Simulation summary

With HSE06, we obtain for Rb2Al2PbSn (P4mm) (+4.5% shear strain between [110] and [001]) a calculated band gap of 0.0 eV.
Calculations on cubic Na3CaYS4 (P-43m) with PBE0@PBE yield a calculated band gap of 4.8 eV.